Computed values

Task: estimate the ωB97X-D3(BJ) result for gaseous Rh(O)H⁺ (quartet, cation of: hydridooxorhodium).
Answer: Hirshfeld charge of the rhodium atom 0.96 e, Hirshfeld charge of the oxygen atom -0.02 e, Hirshfeld charge of the hydrogen atom 0.06 e, Hirshfeld N_α − N_β for the Rh atom 1.74, Hirshfeld N_α − N_β for the O atom 1.24 and Hirshfeld N_α − N_β for the H atom 0.03

Q: What does ωB97X-D3(BJ) give for gaseous RhOF2 (name: difluorooxorhodium)?
A: The Hirshfeld charge of the rhodium atom is 0.74 e, the Hirshfeld charge of the oxygen atom is -0.19 e, the Hirshfeld charge q(F) per atom is -0.28 e, the Hirshfeld N_α − N_β for the Rh atom is 0.56, the Hirshfeld N_α − N_β for the O atom is 0.41 and the Hirshfeld ρ_s per F atom is 0.02.